Computed values

Task: estimate the r²SCAN+rVV10 result for the etch step *AlF + *N + HF(g) + HF(g) → *AlF-F + *N-H + HF(g) (HF splitting its H-F bond over AlF and N, with a second HF as the proton's relay) on AlN(0001) bearing 0.75 F per topmost Al (at a site with one N that starts bonded to Al at 1.91, Al at 1.93, Al at 1.94 and Al at 1.95 Å, 1.00 nm² cell) (remark: one edge is a state of the slab's back; other bonds change too; the polar slab has an unscreened field).
Answer: E_HOMO − E_vac of the slab (after the step, any gaseous product desorbed) -7.91 eV and lowest unoccupied energy level of the slab relative to vacuum after the reaction step and removal of any gaseous product -4.51 eV

Q: What does r²SCAN+rVV10 give for a neutral Al atom on Si's site in H-saturated Si(001)-(2×1) surface (2.36 nm² cell) (remark: its k-points omit Γ, so the gap may be too wide)?
A: The highest occupied level of the slab (with Al in the top atomic layer, without that site's H, relative to vacuum) is -4.94 eV and the lowest unoccupied level of the slab (with Al in the top atomic layer, without that site's H, relative to vacuum) is -3.61 eV.

Q: What does r²SCAN+rVV10 give for the etch step (*Ge)2(*GeH)Si(OH) + HF(g) + H2O(g) → (*Ge)(*GeH)SiF(OH) + *GeH + H2O(g) (HF breaking the Si-Ge back bond, with H2O as the proton's relay) on (OH + H)/Si0.5Ge0.5(100) (one Si–OH and one Ge–H per dimer, alternate sides of the row) (at the Si that starts bonded to O at 1.66, Ge at 2.39, Ge at 2.39 and Ge at 2.46 Å, whose 2.39 Å bond breaks, 1.22 nm² cell) (remark: its k-points omit Γ, so the gap may be too wide; one random arrangement of the alloy)?
A: The vacuum-referenced highest occupied eigenvalue of the slab prior to the step is -4.73 eV, the slab LUMO energy vs. vacuum before the reaction step is -3.24 eV, the E_HOMO − E_vac of the slab (after the step, any gaseous product desorbed) is -5.09 eV and the lowest unoccupied energy level of the slab relative to vacuum after the reaction step and removal of any gaseous product is -3.50 eV.

Q: What does r²SCAN+rVV10 give for the reaction O-WF5* + glycol → O-WF4(OCH2CH2OH)* + HF (co-reactant's ligand exchange; following O-H* + WF6 → O-WF5* + HF; the grafted W is bonded to one O of the surface) on SiO2(101) (α-cristobalite, 4.9 single silanols/nm²) (1.63 nm² cell)?
A: The position of the slab's highest filled level on the vacuum scale prior to the reaction step is -8.51 eV, the energy of the slab's lowest unoccupied state relative to the vacuum level before reaction is -5.16 eV and the change in outward electric dipole moment per cell on forming the activated complex from the unreacted surface is -0.04 e Å.